Formula  System  Theory  Remark  Electric quadrupole interaction constant C_Q(⁶⁷Zn) [MHz]
InGaZnO4 (amorphous, quench rate = 3 K/ps)  Zn atom (bonded to 4 O at 1.93 to 2.13 Å) (the lower in coupling of 2 such), defect-free, melt-quenched sample 2  r2SCAN with semicore states  such values missed their lab check; a learned potential made the glass  23.0